Computed values

Formula  System  Functional  Remark  Segregation energy from the film's middle (negative if favorable) [eV per Sm]
Pca2_1 Hf₀.₅Zr₀.₅O₂ (100) slab in vacuum (6 cation layers)  polar axis c, Hf and Zr in alternate planes, 1×2 cell, bare, doped with 2 Sm for Hf and 1 O vacancy per 51 Å² cell, dopants in the outermost cation layer at the face with the lower vacuum level before doping  r2SCAN on r2SCAN+rVV10 geometries  the same calculation in r2SCAN+rVV10 missed its lab check; the doped film is only metastable; the doped film is only metastable with the dopants in the middle; includes a rearrangement of a face with the dopants in the middle  -0.715